First-principles data

[HSE06] Mg3HgSe4 (Pmm2), on the lattice of Cd3HgSe4: computed VBM–CBM gap = 2.1 eV
[MVS] CdSe₂Te₄Zn₅ (P3m1): computed VBM–CBM gap = 1.6 eV
[TM] Pd₆SbTe₂ (I4mm): computed VBM–CBM gap = 0.0 eV
[optB88-vdW] O₃RuTi (R3c): computed VBM–CBM gap = 0.5 eV
[GW (G0W0@r²SCAN)] MgS₂Zr (P6₃/mmc), on the lattice of MgZrSe2: computed VBM–CBM gap = 0.8 eV
[HSE12] Co₃GePdSi₃ (R3): computed VBM–CBM gap = 0.0 eV
[vdW-DF-cx] As₂Sc₃Se (P6₃/mmc), +1.5% uniaxial strain along [0001]: computed VBM–CBM gap = 0.0 eV
[HSE06] Ir2NiCu2Al5 (Cm), on the lattice of Co2NiCu2Al5: computed VBM–CBM gap = 0.0 eV